## Fd-3m TiW(100) [bcc (100)] on R3m GeTe(11-20)
r2SCAN+rVV10 with HSE06 band edges results
remark: this method failed a lab check: a barrier's change between two metals on one substrate
hole injection barrier: 0.06 eV

## a-Si0.7Ba0.3O1.03N0.44/1L-MoSe2
r2SCAN with hybrid band edges results
remark: a learned potential made the glass; this method failed its lab check
valence band offset (MoSe2 relative to Si0.7Ba0.3O1.03N0.44): 1.118 eV

## Au2Bi in contact with SiGe(100)
r2SCAN with HSE06 band edges results
remark: this method failed its lab check
hole injection barrier: 0.23 eV

## a-Ba0.6Ca0.4O/GaN
r2SCAN with hybrid band edges results
remark: a learned potential made the glass; this method missed its lab check
valence band offset (GaN relative to Ba0.6Ca0.4O): -0.453 eV